Simulation summary

A 2D slab of TiSeTe (with the lattice vectors of MoSeTe) was studied in r²SCAN, where its electronic density of states near the Fermi level (within about 0.2 eV) equals 0.647 states/eV per atom.
Within PBE, ordered Ga0.5In0.5Bi (space group P3m1, #156) (remark: doubtful) is found to have an electronic density of states near the Fermi level (within about 0.2 eV) of 0.098 states/eV per atom.
Within LDA+U, Pb2CuHgO4 (space group P4/mmm, #123) is found to have an electronic density of states near the Fermi level (within about 0.2 eV) of 0.115 states/eV per atom.
CuCo2BiO4 (space group C2/m, #12) (at p = 15 GPa) was studied in PBEsol (remark: doubtful), where its electronic density of states near the Fermi level (within about 0.2 eV) equals 0.312 states/eV per atom.
Pb2HfNbO6 (space group P4/mmm, #123) was studied in PBE, where its electronic density of states near the Fermi level (within about 0.2 eV) equals 0.386 states/eV per atom.
Within PBE, Hf2WSiC4 (space group P3m1, #156) (at p = 2 GPa) is found to have an electronic density of states near the Fermi level (within about 0.2 eV) of 0.407 states/eV per atom.
Pb3Si5 (space group Pmm2) (+2% biaxial strain in the (001) plane, other dimensions held) was studied in r²SCAN, where its electronic density of states near the Fermi level (within about 0.2 eV) equals 0.197 states/eV per atom, its strain energy equals 7.902 meV per atom and its mean biaxial stress (tension positive) equals 2.280 GPa.
Within PBEsol+SOC, hcp Gd (space group P63/mmc) (remark: doubtful) is found to have an electronic density of states near the Fermi level (within about 0.2 eV) of 2.472 states/eV per atom.